With HSE06 on r²SCAN geometries, we obtain for an O atom (neighbours Ga at 1.91 Å (which has 4 O), Zn at 1.97 Å (4 O), Zn at 2.05 Å (5 O), In at 2.63 Å (6 O); 1.75 Å from the defect) at an O vacancy (charge +2; the missing O was bonded to 1 In, 1 Ga and 1 Zn; nearest metals Ga at 1.7 Å, Zn at 2.4 Å, In at 2.9 Å, Zn at 3.1 Å and In at 3.6 Å) in a-InGaZnO₄ cooled at a rate of 270 × 10¹² K/s (remark: such values missed their lab check; a learned potential made the glass; the structure isn't a minimum in HSE06) a ¹⁷O NMR quadrupolar coupling parameter C_Q of -5.18 MHz and a η (EFG) of 0.63.